Simulation summary

* TaAlCaO₅ (#15): PBEsol E_form -3.09 eV per atom
* MoSc (#221): r2SCAN+rVV10 E_form 0.44 eV per atom
* La₃TlO₆ (#36): HSE06 E_form -2.81 eV per atom
* ReTe₂ (#2): r2SCAN+rVV10 E_form -0.11 eV per atom